Calculated properties

a single W adatom on two layers of pseudomorphic Ru on Pt(111)
functional: RPBE
remark: not checked against measurements; the added element's arrangement is assumed
lowest-barrier direction's hop activation energy: 0.586 eV

anatase TiO2 (I41/amd) with Sb on 1.56% of the Ti sites (4.6×10²⁰ cm⁻³), periodic array of neutral dopants, at the undoped r2SCAN lattice, no spin-orbit coupling
functional: TASK on r2SCAN geometries
remark: not checked against measurements
EF − EC (rigid-band approximation, undoped host at the same electron concentration): 0.202 eV
density of states at the Fermi energy for a rigid-band model of the pristine host with equal electron density: 3.8e+21 per eV per cm³

amorphous In-Ga mixed oxide with a molar In-to-Ga ratio of 1:5, O atom (bonded to 1 In and 2 Ga; 2.87 Å from the defect) at interstitial H (charge +1; as a hydroxyl; nearest metals Ga at 2.5 Å, In at 2.6 Å, Ga at 2.6 Å, In at 2.6 Å and Ga at 2.7 Å)
functional: DFT-r2SCAN
remark: such values missed their lab check; a learned potential made the glass
¹⁷O QCC (C_Q): 5.98 MHz
quadrupolar asymmetry parameter ηQ: 0.57

OH-terminated α-cristobalite SiO₂(101) with 4.9 single Si-OH groups per nm², band of the torsion of OH bonded to Si (one mode per cell) at the reacting site before the step Si-O-H* + HfCl4 → Si-O-HfCl3* + HCl (earlier: SiCl4 binds at O-H and loses Cl as HCl, then H2O replaces the grafted group's Cl with OH, releasing HCl (three times)), lateral cell size 1.6 nm²
functional: r2SCAN+rVV10
remark: not checked against measurements; less sure, as it couples to atoms that were held
infrared intensity per cell for polarization perpendicular to the surface: 0.4 km/mol

Cl dissociation step Mo((CH₃)₃CN)2Cl₂* → Mo((CH₃)₃CN)2Cl* + Cl* on molybdenum(110) at an B precoverage of 24.0 nm⁻², simulation cell of 1.75 nm² in the surface plane
functional: RPBE//rev-vdW-DF2
remark: an adsorbed state may be short-lived; the barrier may be far too high, as the path may not begin at the reactant's lowest pose; the search may have missed a lower arrangement of the layer; no saddle was found on the path
E_max(proposed path) − E(adsorbed reactant): 0.59 eV

Si(100)-(2×1):H (one H per dimer atom), reaction Si-H* + TaCl5 → Si-Cl* + TaHCl4 (ligand's swap with surface hydrogen), periodic cell with a 1.18 nm² cross section
functional: transition-state theory on r2SCAN+rVV10
remark: not checked against measurements
log10 of the first-order rate constant in s⁻¹ for barrier crossing from the adsorbed state at 300 °C: 3.1
log10 of the first-order rate constant in s⁻¹ for barrier crossing from the adsorbed state at 400 °C: 4.4

cluster of 3 Ta atoms on the clean β-Si₃N₄(0001) surface, best structure from the search, no reaction with the substrate
functional: DFT-PBEsol
remark: the same calculation in r2SCAN+rVV10 missed its lab check; the intact adatom is only metastable; rests on an intact structure that is metastable against reacting with the surface; the surface is metastable, as it has a lower form
−E_form per atom of the adsorbed cluster, relative to isolated adatoms (positive = stable): -0.73 eV

amorphous 4:1:1 indium-gallium-zinc oxide, O atom (bonded to 3 In and 1 Zn; 2.57 Å from the defect) at an O vacancy with one H 3.7 Å away (charge -1; as H on metal; the missing O was bonded to 4 In; the metals nearest to the vacant site are Ga at 1.7 Å, In at 1.7 Å, In at 1.8 Å, In at 3.2 Å and Zn at 3.6 Å)
functional: DFT-r2SCAN
remark: not checked against measurements; a learned potential made the glass; it may ionize in a larger cell; metals trap two of the electrons, and in HSE06 such forms are almost never as stable as charge +1; without the cell's charged background, about 0.2 eV higher per unit of positive charge; with the core hole its sign may differ
O 1s BE shift (initial state only) vs. mean O BE of the defect-free film: 0.03 eV
ΔEB(O 1s, initial state) with respect to the same site in the defect-free cell: -0.10 eV

Ru(0001) slab with an ordered (2×2) overlayer of O adatoms in threefold hcp positions (¼ monolayer), N atom (bonded to H and 2 C, and to Ru of the surface; donating an H bond to O) of intact adsorbed HNEt2, 0.99 nm⁻² coverage
functional: r2SCAN ΔSCF on r2SCAN+rVV10 geometries
remark: its lab check passed, but had no case like this
N 1s core-level binding energy (CLBE, Fermi-level reference, aligned to one measured peak): 399.25 eV

gaseous Nb(SH)5, name: pentakis(sulfanyl)niobium
functional: CCSD(T)//ωB97X-D3(BJ)
remark: not checked against measurements
vertical ionization energy: 9.05 eV
adiabatic ionisation potential (AIP) for forming the rearranged cation: 8.48 eV
vertical electron affinity EA_v: 2.16 eV
adiabatic electron affinity: 2.99 eV
vertical detachment energy of the anion: 3.32 eV

gaseous Sr(allyl)2, name: bis(allyl)strontium
functional: binary-encounter-Bethe (BEB) theory on G0W0 levels//ωB97X-D3(BJ)
remark: not checked against measurements
electron ionization (EI) cross-section peak energy: 64 eV

reaction SiH3N(CH3)2* → SiH2N(CH3)2* + H* on Si-terminated PtSi(011) (axes b < a < c) precovered with 3.8 N(CH3)2 per nm², simulation cell of 1.58 nm² in the surface plane
functional: harmonic transition-state theory on RPBE//rev-vdW-DF2
remark: any barrier to entering the layer is left out; may be too fast, as any rise to the separated fragments isn't counted
log₁₀ of the reaction probability per gas-surface collision at 300 °C, without blocking by the layer: -24.8

surface-hydroxylated m-HfO₂(001) (7.6 OH_br/nm²), Hf atom (in C11H24HfN3; bonded to 3 N and 5 C, and to O of the surface) of reacted HfCp(NMe2)3 (turned into C11H24HfN3 (with H from the slab, on Hf and O)), 0.95 nm⁻² coverage
functional: r2SCAN ΔSCF on r2SCAN+rVV10 geometries
remark: its lab check passed, but had no case like this; other products may be lower; less sure for a transition metal in a compound
ΔBE(Hf 4f7/2) vs. the substrate peak: 0.40 eV
Hf 4f7/2 XPS shift due to initial-state effects, measured from the substrate's own peak: 0.66 eV
final-state contribution to the Hf 4f7/2 core-level shift relative to the substrate peak: -0.26 eV

reaction Cu(P(CH3)3)(acac)* → Cu(P(CH3)3)* + acac* on Al/Cu-terminated θ-CuAl2(101), acac: acetylacetonate
functional: optB88-vdW//rev-vdW-DF2
remark: the same calculation in rev-vdW-DF2 missed its lab check; no saddle, as the path falls straight to the products
E_max(proposed path) − E(adsorbed reactant): 0.07 eV
highest energy on the proposed pathway, relative to the vapour-phase reactant: -2.79 eV

an extra Ge atom in amorphous La2O3, mean over cells' lowest sites
functional: DD-PBE0 on r2SCAN geometries
remark: not checked against measurements; a learned potential made the glass; this method may prefer other sites
transition level ε(4+/2+) measured from the VBM: 2.67 eV

outward diffusion of C at the Ni-terminated δ-Ni₂Si(100) surface, b < a < c, 1.9 × 10¹⁴ cm⁻² C, initial state the most stable site at 2.15–4.3 Å, final state the most stable site up to 2.15 Å deep
functional: r2SCAN+rVV10 + harmonic transition-state theory on rescaled rev-vdW-DF2 geometries and vibrations
remark: not checked against measurements; the saddle leads to a state with a displaced host atom
decadic logarithm of the 200 °C rate coefficient in s⁻¹: 5.9
decadic logarithm of the 300 °C rate coefficient in s⁻¹: 7.1
decadic logarithm of the 400 °C rate coefficient in s⁻¹: 8.0